Computed values

When F₆K₂RbZn (space group P2₁/c, monoclinic) is calculated with DFT (r2SCAN), the ΔH_f is -2.60 eV/atom.
We ran DFT (r2SCAN) on ZrAu5Zn4 (space group P4/mmm) and found that its number of electrons in occupied 4d states per Zr atom is 3.2, its zirconium 4d band centre (filled states only, Fermi level at zero) is -2.35 eV, its number of electrons in occupied 5d states per Au atom is 9.7, its gold 5d band centre (filled states only, Fermi level at zero) is -5.11 eV, its number of electrons in occupied 3d states per Zn atom is 10 and its zinc 3d band centre (filled states only, Fermi level at zero) is -7.87 eV.
When AlCrGa₂S₆ (space group C2/c, monoclinic) is calculated with DFT (r2SCAN), the C11 is 140 GPa, the C12 is 46.6 GPa, the C13 is 51.4 GPa, the C22 is 154 GPa, the C23 is 57.9 GPa and the C33 is 159 GPa.
When NSc₅Se₄ (space group I4/m, tetragonal) is calculated with DFT (r2SCAN), the magnetization is 0.026 T and the electron spin polarisation at ε_F is -30 %.
When BCeRh₃ (space group Pm-3m, cubic) is calculated with DFT (r2SCAN), the plasma frequency is 1.99 eV, the rms Fermi velocity ⟨v_F²⟩^(1/2) is 1.60 ×10⁵ m/s, the interconnect figure of merit ρλ is 36.9 ×10⁻¹⁶ Ω m² and the spin polarization of the current is -29 %.
When V2SiO4 (space group Pnma) is calculated with r²SCAN+U, the θ_CW is -357 K.
When C₂MgO₆Pb (space group R-3, rhombohedral) is calculated with DFT (r2SCAN), the distance between the nearest carbon and oxygen atoms is 1.28 Å, the distance between the nearest magnesium and oxygen atoms is 2.07 Å and the distance between the nearest lead and oxygen atoms is 2.59 Å.
When Ag2(NO3)Br (space group Pnma) is calculated with hybrid DFT (HSE06), the computed E_gap is 3.12 eV.
We ran DFT (r2SCAN) on Al₇Mg₃Pd₂ (space group R-3m, rhombohedral) and found that its mean net atomic charge of Mg from Bader analysis is 1.57 e, its mean net atomic charge of Pd from Bader analysis is -2.77 e and its mean net atomic charge of Al from Bader analysis is 0.12 e.
When AgCuP2O6 (space group C2/c) is calculated with DFT (r2SCAN), the number of electrons in occupied 4d states per Ag atom is 9.9, the mean energy of the filled silver 4d states measured from the valence band edge is -2.34 eV, the number of electrons in occupied 3d states per Cu atom is 9.7, the mean energy of the filled copper 3d states measured from the valence band edge is -0.40 eV, the number of electrons in occupied 3p states per P atom is 1.0 and the mean energy of the filled phosphorus 3p states measured from the valence band edge is -7.61 eV.
We ran DFT (r2SCAN) on Ag₂ScSe₆Sn₃ (space group C2/m, monoclinic) and found that its ρλ along the worst axis is 56.2 ×10⁻¹⁶ Ω m².
When Rh₂SiV (space group I4/mmm, tetragonal) is calculated with DFT (r2SCAN), the orbital-resolved DOS at E_F for Rh 4d (eV⁻¹ per Rh atom) is 0.28, the orbital-resolved DOS at E_F for V 3d (eV⁻¹ per V atom) is 1.61 and the orbital-resolved DOS at E_F for Si 3p (eV⁻¹ per Si atom) is 0.13.
When As₃GeLa₆S₂ (space group C2/m, monoclinic) is calculated with r²SCAN+rVV10, the volume per atom is 28.3 Å^3/atom.
When AgF₂Ni (space group R-3m, rhombohedral) is calculated with r²SCAN+U+rVV10, the DOS(E_F) is 0.072 per eV per atom.
We ran DFT (r2SCAN) on CuF₆KRu (space group C2, monoclinic) and found that its VBM offset between the two spin channels is 0.53 eV and its width of the fully spin-polarized energy window above the CBM is 1.96 eV.
We ran r²SCAN+U on Mn₂O₂₄P₆Ti₃W (space group R3, rhombohedral) and found that its C11 is 215 GPa, its C12 is 102 GPa, its C13 is 91.5 GPa, its C33 is 173 GPa, its C44 is 57.3 GPa and its C14 is -5.0 GPa.
When K3SmHo2Te6 (space group C2/m) is calculated with r²SCAN+rVV10, the volume per atom is 35.0 Å^3/atom.
We ran DFT (r2SCAN) on Si₂Ti₂W (space group P4/mbm, tetragonal) and found that its ρλ along the worst axis is 25.4 ×10⁻¹⁶ Ω m².
We ran r²SCAN+rVV10 on Cl₃I₃La₂ (space group P-6, hexagonal) and found that its number of electrons in occupied 5d states per La atom is 1.7, its number of electrons in occupied 4f states per La atom is 0.2, its mean energy of the filled lanthanum 4f states measured from the valence band edge is -1.43 eV, its number of electrons in occupied 5p states per I atom is 5.2, its mean energy of the filled iodine 5p states measured from the valence band edge is -1.16 eV and its number of electrons in occupied 3p states per Cl atom is 5.4.
When CaCsF₅Rb₂ (space group Immm, orthorhombic) is calculated with DFT (r2SCAN), the mean net atomic charge of Cs from Bader analysis is 0.91 e, the mean net atomic charge of Rb from Bader analysis is 0.89 e, the mean net atomic charge of Ca from Bader analysis is 1.65 e and the mean net atomic charge of F from Bader analysis is -0.87 e.
We ran DFT (r2SCAN) on BiRuO4 (space group C2/c) and found that its m_h* (8° from a) is 0.27 m₀, its hole effective mass along the b axis is 0.84 m₀ and its m* of holes at 8° from the normal to (001) is 1.0 m₀.
We ran r²SCAN+U on O₈P₂RaU (space group C2/c, monoclinic) and found that its hull distance is 0.0 meV/atom and its crystal density is 6.62 g/cm³.
We ran r²SCAN+rVV10 on Br₄InK₂Na (space group P2/m, monoclinic) and found that its mean net atomic charge of K from Bader analysis is 0.83 e, its mean net atomic charge of Na from Bader analysis is 0.89 e, its mean net atomic charge of In from Bader analysis is 0.70 e and its mean net atomic charge of Br from Bader analysis is -0.82 e.
When As₄Ir₃PdSr₂ (space group P-4m2, tetragonal) is calculated with DFT (r2SCAN), the shear modulus of elasticity is 39.1 GPa, the modulus of elasticity is 106 GPa, the Poisson's coefficient ν is 0.36, the crystal density is 10.1 g/cm³, the bulk modulus B is 127 GPa and the Ranganathan–Ostoja-Starzewski anisotropy index is 1.1.
When MoZn₃ (space group P6₃/mmc, hexagonal) is calculated with DFT (r2SCAN), the Zn–Zn nearest-neighbor distance is 2.69 Å and the distance between the nearest molybdenum and zinc atoms is 2.70 Å.
When Cu₂P₂U (space group P-3m1, trigonal) is calculated with DFT (r2SCAN), the volume-normalized absorption cross section of a small nanosphere in water (400–700 nm) is 13 μm²/μm³ and the volume-normalized absorption cross section of a small nanosphere in water (700–1350 nm) is 3.9 μm²/μm³.
When Ca₈Ga₂Pd (space group C2/m, monoclinic) is calculated with DFT (r2SCAN), the plasma frequency is 2.04 eV, the rms Fermi velocity ⟨v_F²⟩^(1/2) is 2.58 ×10⁵ m/s, the interconnect figure of merit ρλ is 33.3 ×10⁻¹⁶ Ω m², the ω_p,min is 1.80 eV, the largest principal value of ω_p is 2.21 eV and the ρλ product along the best axis is 28.8 ×10⁻¹⁶ Ω m².
When 12R-Ba₄O₁₂Ru₃Zr is calculated with DFT (r2SCAN), the pressure derivative of the band gap is -11.6 meV/GPa, the computed bandgap volume deformation potential α_V is 1.52 eV, the computed hydrostatic deformation potential of the lowest direct gap (dE/d ln V) is 1.39 eV, the logarithmic volume derivative of the magnetic moment is 0.63 and the bulk modulus B is 131 GPa.
When IrMoNiV (space group Pmmm, orthorhombic) is calculated with DFT (r2SCAN), the C11 is 348 GPa, the C12 is 254 GPa, the C13 is 204 GPa, the C22 is 383 GPa, the C23 is 200 GPa and the C33 is 459 GPa.
When Cs2AgNdI6 (space group P-3m1) is calculated with r²SCAN+rVV10, the electron effective mass is 0.82 m₀.
We ran DFT (r2SCAN) on Pd₃Y₂ (space group Cmce, orthorhombic) and found that its ε_2^inter(0.5 eV) is 61, its ε_2^inter(0.75 eV) is 45, its ε_2^inter(1 eV) is 34, its ε_2^inter(1.25 eV) is 22, its ε_2^inter(1.5 eV) is 18 and its ε_2^inter(2 eV) is 15.
When La2MnAu3Ge4 (space group P-4m2) is calculated with DFT (r2SCAN), the magnitude of C_Q(Mn) is 14.7 MHz and the Mn NQR frequency ν_NQR (highest line) is 4.40 MHz.